Simulation summary

Crystal  System  Theory  net Bader charge of the ruthenium atom in the ground state [e]  net Bader charge of the core-ionized ruthenium atom, core-hole charge included [e]
Ru(0001), with a quarter layer of O in hcp hollows (2×2)  surface Ru atom (bonded to O and 9 Ru, and to Zr of the adsorbate; 1.2 Å below the adsorbate-free surface's top heavy atom) beside intact adsorbed ZrCl4, coverage 0.99 per nm²  r2SCAN on r2SCAN+rVV10 geometries  -0.04  -0.32